Calculated properties

post-reaction complex of the abstraction AlH(CH3)2 + O → AlH(CH2)(CH3) + OH in the gas phase, spin multiplicity 3 by ωB97X-D3(BJ) -> entropy relative to the separated reactants at 298 K and 1 bar -93.7 J/(mol K), additional inter-reactant Al–O bond distance 1.72 Å, Mayer bond order of the additional Al–O bond between the two reactants 1.16, sum of Hirshfeld atomic charges Σq over the fragment from reactant 1 0.42 e, total spin population on the atoms of the first reactant 1.96
Pd impurity at the bcc Mo Σ7 (321)[-111] symmetric tilt GB, 1 solute atom per 0.93 nm² by GGA-PBEsol (remark: the same calculation in r2SCAN missed its lab check) -> minimum segregation energy over all sites, relative to a substitutional site in bulk Mo (negative if bound) -1.06 eV
monoclinic hafnium oxide (P21/c), H at an interstitial site complexed with Sn on the Hf site, net spin moment: 1 μB for charge 0, 0 μB for charge -1, metastable defect configuration for charge 0 by HSE (remark: one charge is never the lowest (negative U); it has rearranged away from the named sites; one vibration describes it poorly; such barriers missed their lab check, and real ones can be far lower) -> classical barrier for electron capture at charge state 0 (configuration-coordinate diagram) 0.33 eV, activation barrier for capture of an electron at charge 0, Marcus model 0.26 eV
m-zirconia, Fe on the Zr site, total magnetic moment 4 μB for q = 0 and 5 μB for q = -1 by HISS (remark: the spin is unsure; the host also self-traps holes; such barriers missed their lab check, and real ones can be far lower) -> ΔE_b for hole capture, q = -1 (classical, from potential energy curves along the configuration coordinate) 0.00 eV, Marcus activation energy for hole capture by the defect in charge state -1 0.01 eV
nitrogen vacancy near the Al2O3/Al0.25Ga0.75N(0001) interface, 3.5 Å into the Al0.25Ga0.75N from interface 2 (N-face (000-1) Al0.25Ga0.75N against Al2O3), site bonded to 4 Ga by HISS (remark: one site in one model; shallow levels aren't counted) -> equilibrium charge state with E_F = E_VBM of Al0.25Ga0.75N 3 e, stable charge state at the CBM of Al0.25Ga0.75N -1 e
hydrogen-covered AlN(000-1), neutral Y atom on Al's site, three in four outer atoms covered by H, A = 1.00 nm² by r²SCAN+rVV10 (remark: this method missed its lab check) -> segregation energy from the sixth atomic layer to the second atomic layer (negative if favourable) -0.28 eV
reaction Ni(tmeda)Cl2(g) + 6 SiH3Cl(g) → NiSi2(s) + tmeda(g) + 4 SiH2Cl2(g) + 5 H2(g), tmeda: tetramethylethylenediamine by optB88-vdW//rev-vdW-DF2 (remark: this method missed its lab check, putting depositions too far uphill) -> electronic energy change of the reaction, ΔE -2.14 eV, reaction Gibbs energy at 200 °C with all gaseous species at partial pressures of 1 bar -3.99 eV, reaction Gibbs energy at 300 °C with all gaseous species at partial pressures of 1 bar -4.33 eV, reaction Gibbs energy at 400 °C with all gaseous species at partial pressures of 1 bar -4.67 eV
solid Co(C9H21Si2)2 (C9H21Si2 has SMILES C[Si](C)(C)C=C[CH-][Si](C)(C)C), molecular crystal, space group P21/c, Z = 4 in the primitive cell by rev-vdW-DF2 -> mass per unit volume 1.124 g cm⁻³, unique-axis cell parameter 10.208 Å
4H-silicon carbide, O at an interstitial site complexed with Sc on the Si site, 4H polytype, charge -3, on the Si site with 4 C at 1.88 to 1.89 Å, atom: O with 3 Si at 1.76 to 1.78 Å, 1 Sc at 1.98 Å and 2 C at 2.29 Å, part of the defect by r²SCAN ΔSCF (remark: such values missed their lab check) -> O 1s core-level shift with respect to O_C in the +2 charge state -5.23 eV, initial-state contribution to the O 1s core-level shift relative to substitutional O on the C site in charge state +2 -6.01 eV, final-state component of the O 1s CLS (vs. O_C with q = +2) 0.78 eV
amorphous In-Zn oxide (In:Zn = 1:3), Zn atom (bonded to 4 O; 3.51 Å from the defect) at an O vacancy with one H 2.5 Å away (charge -1; as H on metal; the missing O was bonded to 1 In and 3 Zn; the metals nearest to the vacant site are Zn at 1.5 Å, Zn at 1.7 Å, In at 2.1 Å, Zn at 2.1 Å and Zn at 3.1 Å) by r²SCAN (remark: not checked against measurements; a learned potential made the glass; it may ionize in a larger cell; metals trap two of the electrons, and in HSE06 such forms are almost never as stable as charge +1; without the cell's charged background, about 0.2 eV higher per unit of positive charge; with the core hole its sign may differ) -> initial-state chemical shift of the Zn 1s binding energy from its mean in the defect-free film 0.03 eV, defect-induced initial-state shift in the Zn 1s binding energy of the same atom 0.12 eV
P-for-Sc substitution at the CSL interface of Al3Sc(111) and WC-type TaN(0001) (Ta-terminated), substitutional solute on the Sc sublattice at 3.0 Å from the interfacial plane, 0.87 nm² per solute, 1:4 supercell matching, rotation 0°, in-plane strain in TaN of -1.6% and -1.6% by r²SCAN (remark: not checked against measurements; an idealized interface, with no sites tried inside the TaN; the solute relaxes over 1 Å off that site) -> E_seg relative to a substitutional site in bulk Al3Sc (negative if bound) -0.21 eV
zinc-blende GaAs (F-43m), interstitial Pt, neutral, 1e20 defects/cm³ by HSE06 (partly with r²SCAN force constants) + T-matrix and Boltzmann transport (remark: the same calculation in r2SCAN missed its lab check; rough, as an atom is too loosely held to be harmonic) -> mean defect-induced phonon scattering rate at 0.5 THz 0.49 ns⁻¹, mean defect-induced phonon scattering rate at 1 THz 27 ns⁻¹, mean defect-induced phonon scattering rate at 1.5 THz 38 ns⁻¹, mean defect-induced phonon scattering rate at 2 THz 66 ns⁻¹, mean defect-induced phonon scattering rate at 3 THz 94 ns⁻¹, mean defect-induced phonon scattering rate at 4 THz 57 ns⁻¹
Ni atom dissolved interstitially in amorphous AlN, charge state q = 0, lowest-energy site per supercell, averaged over supercells by DD-PBE0 on r²SCAN geometries (remark: not checked against measurements; a learned potential made the glass) -> insertion energy relative to an isolated Ni atom -2.72 eV
fluorinated wurtzite ZnO(0001), with 5.6 bridging F per nm², surface Zn atom (bonded to 3 O and F; 1.2 Å below the adsorbate-free surface's top heavy atom; one of 4 alike) beside reacted acetic acid (split into C2H3O2 (on Zn) and H (on F)), coverage 0.92 × 10¹⁴ cm⁻² by r²SCAN ΔSCF on r²SCAN+rVV10 geometries (remark: its lab check passed, but had no case like this; the slab has an unscreened polarization field; the slab's own field lowers the top's lines by roughly 0.2 eV against the substrate's; other products may be lower) -> Zn 2p3/2 core-level shift with respect to the substrate line 0.46 eV, initial-state Zn 2p3/2 chemical shift referenced to the substrate signal 0.07 eV
P21/c-phase Hf0.5Zr0.5O2 with 3.12% of the cation sites taken by Sc and 1.56% of the anion sites taken by F, fully relaxed, single Zr16Hf15ScO63F SQS by r²SCAN+rVV10 (remark: not checked against measurements) -> smallest pseudocubic lattice constant 5.113 Å, intermediate pseudo-cubic cell parameter 5.204 Å, longest pseudocubic axis 5.279 Å
non-crystalline Ga-Zn oxide of metal composition Ga:Zn = 1:2, Zn atom (neighbours O at 1.91, 1.97, 1.98 and 2.04 Å; nearest metal Zn at 2.77 Å; 3.56 Å from the defect) at interstitial H (charge +1; as a hydroxyl; nearest metals Ga at 2.5 Å, Zn at 2.6 Å, Zn at 2.7 Å, Ga at 2.8 Å and Zn at 3.0 Å) by r²SCAN ΔSCF (remark: not checked against measurements; a learned potential made the glass; includes a lasting rearrangement of the glass; without the cell's charged background, about 0.2 eV higher per unit of positive charge) -> ΔE_B(Zn 2p) with respect to the pristine-film Zn average -0.21 eV
a-In–Ga–Zn–O with cation ratio In:Ga:Zn = 4:1:1, O atom (bonded to 2 In and 1 Ga; 2.73 Å from the defect) at an O vacancy with one H 3.5 Å away (charge -1; as H on metal; the missing O was bonded to 2 In and 1 Ga; the metals nearest to the vacant site are In at 1.7 Å, In at 1.8 Å, In at 2.1 Å, In at 3.0 Å and In at 3.6 Å) by r²SCAN (remark: not checked against measurements; a learned potential made the glass; it may ionize in a larger cell; metals trap two of the electrons, and in HSE06 such forms are almost never as stable as charge +1; without the cell's charged background, about 0.2 eV higher per unit of positive charge; with the core hole its sign may differ) -> initial-state chemical shift of the O 1s binding energy from its mean in the defect-free film -0.09 eV, defect-induced initial-state shift in the O 1s binding energy of the same atom 0.20 eV
TiSi2 (Fddd), Co migration by the vacancy mechanism, starting from Co on Si's site and a vacancy of Si, whose lowest pair has Co moved to Ti's site, axes a < b < c by RPBE on r²SCAN geometries (remark: the same calculation in r2SCAN missed its lab check; an upper bound) -> diffusion activation energy at constant vacancy concentration 0.31 eV
reaction Al(C2H5)2(Cp)* → Al(C2H5)2* + (Cp)* on Al/Cu-terminated η2-CuAl(001) (axes b < c < a) by rev-vdW-DF2 (remark: this method missed its lab check) -> apparent activation barrier, referenced to the gas-phase reactant -1.35 eV
subsurface sulfur occupying an interstitial position in Pd(100), energetically most favourable site 2.15–4.3 Å into the slab, at 1.6 S atoms per square nanometre by rev-vdW-DF2 -> lowest of the three vibrational frequencies of S (host atoms fixed) 377 cm-1, S local vibrational mode (LVM) frequency, middle of three, host frozen 397 cm-1, highest of the three vibrational frequencies of S (host atoms fixed) 398 cm-1
α-quartz silica, S on the O site complexed with Hf on the Si site, charge -1, spin 1/2, about C1 symmetry, nucleus: Si with 4 O at 1.60 to 1.62 Å, 4.89 Å from the atom with the most spin by HSE (remark: this charge is never the stable one; the isotropic part lacks core polarization) -> ²⁹Si HFC A_xx (principal value of smallest magnitude) -37.7 MHz, median-magnitude eigenvalue of A(²⁹Si) -37.7 MHz, silicon-29 hyperfine interaction along the principal axis of strongest coupling -42.9 MHz
SiH3CH3* → SiH2CH3* + H* elementary reaction on Si-terminated IrSi ((011) facet, axes b < a < c) with an Si precoverage of 7.6 per nm², simulation cell of 1.57 nm² in the surface plane by harmonic transition-state theory on r²SCAN+rVV10//rev-vdW-DF2 (remark: the same calculation in rev-vdW-DF2 missed its lab check on clean surfaces' barriers) -> log10(k_f/s⁻¹) at 200 °C 9.9, log10(k_f/s⁻¹) at 300 °C 10.1, log10(k_f/s⁻¹) at 400 °C 10.3, base-10 logarithm of the per-site reverse rate constant in s⁻¹ at 300 °C and unit coverages 1.0, log10 of the reactive sticking coefficient at 300 °C -1.5
cobalt (Co) (P63/mmc), nitrogen atoms inserted at random interstitial positions, concentration of 12.0 per 100 lattice sites, magnetic moments initialized parallel by LDA on PBEsol geometries -> N(E_F) 1.0 states/(eV atom)
a single Co adatom on Al(111) by transition-state theory on RPBE with r²SCAN+rVV10's prefactor (remark: the same calculation in r2SCAN+rVV10 missed its lab check on barriers; the adatom is metastable, as it's lower once it enters or rearranges the surface; functionals disagree on its spin; the prefactor is assumed, and may be tenfold off) -> Γ_ex per path for adatom exchange with a surface atom at 25 °C 2.3e+10 s⁻¹, Γ_ex per path for adatom exchange with a surface atom at 100 °C 6.4e+10 s⁻¹